ZrCo2Si2 in I4/mmm, #139 by PET-OMat-S (machine-learned potential) → C44 103.3 GPa, VRH Poisson's ratio 0.261, v_L (polycrystal) 6.862 km/s, polycrystalline transverse sound velocity 3.900 km/s, θ_D from elastic constants 541.3 K
Pb4CdS4Se in R3m, #160, +0.75% uniaxial strain along [11-20] by DFT (PBEsol) → hole conductivity effective mass (directional harmonic mean) 0.192 mₑ, E_strain 0.239 meV per atom, uniaxial tensile stress (negative in compression) 0.441 GPa